Formula & Symmetry & Theory & Result \\
\hline
CoO2 (cobalt oxide) & C2/m & r2SCAN+U+rVV10 & mean Bader basin volume (Co) 6.7 Å³; mean Bader basin volume (O) 11.4 Å³ \\
Sc4TaN5 (scandium tantalum nitride) & Immm & r²SCAN & mean Bader basin volume (Sc) 8.6 Å³; mean Bader basin volume (Ta) 11.2 Å³; mean Bader basin volume (N) 13.0 Å³ \\